Simulation summary

Within DD-RSH-CAM, Sr incorporated on the Ga sublattice in luzonite Ga3AlAs4 in P-43m, cubic (alloy with ordered site occupancies) (remark: this charge state isn't settled) is found to have a minimum Sr–As interatomic distance in charge state +1 of 2.87 angstrom and a strontium displacement from the lattice site in the +1 charge state of 0.75 angstrom.